Calculated properties

| Crystal | Space group | System | Theory | Remark | Result |
|---|---|---|---|---|---|
| surface reaction AlH(N(CH3)3)(ads) → AlH(ads) + N(CH3)3(ads) on Ni2Al3(10-11) with Al termination | - | - | harmonic transition-state theory on r2SCAN+rVV10//rev-vdW-DF2 | the same calculation in rev-vdW-DF2 missed its lab check on barriers | log10 of the forward rate constant in s⁻¹ at 200 °C 5.1; log10 of the forward rate constant in s⁻¹ at 300 °C 6.6; log10 of the forward rate constant in s⁻¹ at 400 °C 7.6; common logarithm of the rate constant of the back reaction in s⁻¹ per site, at 300 °C and unit coverages 5.5 |
| Si vacancy with added 2 H near the interface of SiO2 on the polar faces of 4H-SiC | - | depth 0.7 Å in the 4H-SiC, SiO2 on Si-face (0001), interface 1 | hybrid DFT (HSE06) | one site in one model; includes a wider rearrangement of the stack; its rebonding leaves an atom further out short of a bond; a broken-symmetry spin state; not checked against measurements | E_bind(2 H) referenced to free atoms, positive for binding, q = -1 for both initial and final states 8.40 eV |
| InGaZnO4 in a low-density amorphous state at 5.53 g/cm³ | - | O atom (bonded to 2 Ga and 1 Zn; 2.80 Å from the defect) at two interstitial H from a split H2 (charge 0; as one H on metal and a hydroxyl; the metals nearest to either H are Zn at 1.6 Å, Ga at 2.4 Å, Zn at 2.5 Å, Ga at 2.6 Å and Zn at 2.7 Å) | DFT (r2SCAN) | such values missed their lab check; a learned potential made the glass | ¹⁷O QCC (C_Q) -4.94 MHz; EFG asymmetry parameter η 0.25 |
| monoclinic HfO2 | P21/c | nearest-neighbor V_O–V_O pair, O sites: CN = 3 to Hf, d_avg = 2.08 Å, and CN = 3 to Hf, d_avg = 2.08 Å, M = 1 μB (q = +3), 0 μB (q = +2) | HISS | the pair isn't bound at some charges | ΔQ in the one-dimensional configuration coordinate diagram (+3/+2) 3.54 amu^½ Å; largest shift in atomic position between the relaxed +3 and +2 charge states 0.22 Å |
| Ga,V co-doped antipolar orthorhombic Pbca ZrO2 with 3.12% Ga and 3.12% V on the cation sites | - | no applied stress, one SQS realization with cell contents Zr30GaVO64 | DFT-PBEsol | not checked against measurements | energy above the polar orthorhombic phase (Pca2_1) 0.2 meV per formula unit |
| the reactant complex of the gas-phase silylation Sc(N(CH3)2)3 + Si2H6 → Sc(N(CH3)2)2(SiH3) + SiH3N(CH3)2 | - | singlet | ωB97X-D3(BJ) | - | entropy change from the isolated reactants at 298 K and 1 bar -160.7 J/(mol K); length of the additional Sc-H bond between the two reactants 2.15 Å; Mayer bond order of the extra scandium–hydrogen bond connecting the two reactant fragments 0.18; overall charge on the first reactant's atoms by Hirshfeld (stockholder) partitioning -0.12 e |
| reaction Cu(hfac)(cod)* → Cu(cod)* + hfac* on Al-terminated θ-CuAl2(001) precovered with 21.9 Cu per nm² | - | 1.83 nm² cell, cod: 1,5-cyclooctadiene, hfac: hexafluoroacetylacetonate | harmonic transition-state theory on rev-vdW-DF2 | this method missed its lab check on clean surfaces' barriers; the saddle has no imaginary mode on a rigid slab; the surface itself rearranges; counts from the reactant's rearranged layer; the layer is metastable; an earlier saddle may be higher; may be too fast, as any rise to the separated fragments isn't counted | log10 of the reaction probability per gas-surface collision at 300 °C 0.0 |
| amorphous In-Ga oxide (In:Ga = 1:5) | - | O atom (bonded to 3 Ga at 1.86 to 2.03 Å), defect-free, quenched sample 6 | LAK on r2SCAN geometries | such values missed their lab check; a learned potential made the glass | ¹⁷O QCC (C_Q) 3.91 MHz |